DFT results

Task: estimate the rev-vdW-DF2//r2SCAN+rVV10 result for methoxo(methyl)bis(methylcyclopentadienyl)hafnium adsorbed on a full inhibitor layer of acetic acid (bound by AcOH + OH* → C2H3O2* + H2O; 3.4 per nm²) on amorphous SiO2 with 4.1×10¹⁴ OH/cm² (1.45 nm² of surface per supercell) (remark: not checked against measurements; one patch of a glass that a learned potential made; the slab has a lower form).
Answer: molecular adsorption energy (negative if bound) -0.76 eV